Calculated properties

| compound | symmetry | system | functional | remark | result |
|---|---|---|---|---|---|
| hydroxylated monoclinic-phase HfO₂(-111) at 2.3 terminal plus 2.3 bridging OH per nm² | - | reaction O-H* + InCp → O-In* + CpH (first ligand exchange), 1.31 nm² cell | HSE06-D3(BJ)//r2SCAN+rVV10 | other bonds change too | calculated E_gap (thin slab, incl. surface states, after reaction, any gas product removed) 4.48 eV; ε_HOMO of the product slab relative to the vacuum level after removal of any volatile product -6.40 eV; slab LUMO energy relative to vacuum after the reaction step (any gaseous product removed) -1.92 eV |
| amorphous In-Ga mixed oxide with a molar In-to-Ga ratio of 1:1 | - | O atom (neighbours In at 2.07 Å (which has 6 O), In at 2.16 Å (6 O), In at 2.19 Å (5 O), In at 2.21 Å (5 O)), defect-free, quenched sample 7, 1 eV broadening, energy scale calibrated to ZnO's measured peak | r2SCAN with a full core hole | such values missed their lab check; a learned potential made the glass | onset energy of the oxygen K-edge NEXAFS spectrum at the 0.25 Mb level 531.94 eV; center of gravity of the O K-edge absorption from 528 to 548 eV 538.17 eV; O K-edge NEXAFS peak position (1st of 2) 533.6 eV; O K-edge photoabsorption peak location (no. 2 of 2) 538.8 eV |
| substitutional Ni at the Al site of the Σ5 (310)[001] symmetric tilt grain boundary in CsCl-type RhAl | - | one solute atom per 0.84 nm² | r²SCAN | not checked against measurements | energy change on moving the solute from a substitutional site in bulk RhAl to the most stable segregation site -0.35 eV |
| reaction Sc(Me-amd)3* + H* → Sc(Me-amd)2* + HMe-amd* on Sc/Si-terminated ScSi(010) (axes c < a < b) | - | HMe-amd: N,N'-dimethylacetamidine, Me-amd: N,N'-dimethylacetamidinate | rev-vdW-DF2 | this method puts whole depositions too far uphill | energy of reaction with all species adsorbed separately 0.46 eV |
| amorphous La2Si2O7 | - | reaction Si-O + H2 → Si-H + H-O of one molecule with one Si-O bond, at one 1.63 Å bond picked as typical, with the attacked Si bonded to 4 O, and the leaving O to 1 Si and 2 La at angles of 103° and 134° to the bond | PBE0-D3(BJ) on r2SCAN+rVV10 geometries | not checked against measurements; a learned potential made the glass; other bonds change too; the search is unsure in glasses with a metal | energy of the pre-reaction complex relative to the gas-phase molecule and the bare glass 0.46 eV |
| gaseous CF3OCF3 | - | name: bis(trifluoromethyl) ether | G0W0@ωB97X-D3(BJ)//ωB97X-D3(BJ) | - | electron binding energy of occupied level 7, numbered downward from the highest with degenerate levels taken together 18.2 eV; electron binding energy of occupied level 8, numbered downward from the highest with degenerate levels taken together 19.2 eV |
| (Al, W) co-doped monoclinic HfO₂ (P21/c) with 12.5% Al and 6.25% W on the cation sites | - | stress-free, one quasi-random Hf26Al4W2O64 cell | r2SCAN+rVV10 | - | effective coordination of Al atoms 5.0; mean bond length of aluminum atoms 1.907 Å; effective coordination of Hf atoms 6.5; mean bond length of hafnium atoms 2.112 Å; effective coordination of W atoms 5.6; mean bond length of tungsten atoms 1.930 Å |
| aluminum | Fm-3m | calcium diffusion by exchange with a vacancy, on Al's site, paired with a vacancy of Al | r²SCAN | not checked against measurements | 3D migration barrier 0.72 eV; highest saddle-point energy for solute jumps, relative to the most stable solute–vacancy pair 0.21 eV; E_b(solute–vacancy), with E_b > 0 for attraction 0.29 eV |
| an α-In2Se3-type monolayer of GaInSe2Te (Se-Ga-Te-In-Se from the bottom) | - | the polar form is the one with its fourfold metal below, uniform polarization reversal at fixed lattice | r²SCAN | not checked against measurements; rough, as the gap is nearly or fully closed; the gap closes away from the polar form, so it's sensitive to the k-mesh | polar-to-reversed switching barrier 299.43 meV per 5-atom cell; barrier for switching back from the reversed form 3.01 meV per 5-atom cell |
| SiCl₄/PtSi(011) (b < a < c setting, Si-terminated) with 5.7 Cl/nm² preadsorbed | - | 1.58 nm² cell | rev-vdW-DF2 | the surface itself rearranges | adsorbate net charge from Bader charge analysis 0.00 e; Δφ on adsorption 0.01 eV; largest harmonic frequency of the adsorbed species 592 cm⁻¹ |
| interfacial N dangling bond backed by three Ga, with Cl added, in Si₃N₄ on the polar faces of Al₀.₂₅Ga₀.₇₅N | - | 1.0 Å into the Al0.25Ga0.75N from interface 2, the N face, (000-1), of Al0.25Ga0.75N against Si3N4 | HSE | one site in one model; shallow levels aren't counted; a lower structure may be missing; the passivant also bonds to other atoms; the passivant doesn't stay bonded at the defect; the defect moves or rebonds away from this site | preferred charge state in the p-type limit (Fermi level at the Al₀.₂₅Ga₀.₇₅N VBM) 2 e; stable charge q at the Al₀.₂₅Ga₀.₇₅N conduction-band edge Fermi level position -2 e |
| outward migration of atomic nitrogen at the aluminum-terminated (110) surface of Al₃Ta | - | 1.4 N atoms/nm², from its most stable site 2.15 to 5 Å deep to that up to 2.15 Å deep | RPBE on rescaled rev-vdW-DF2 geometries | not checked against measurements | energy barrier for the entire pathway, neglecting zero-point vibrational energy 1.03 eV |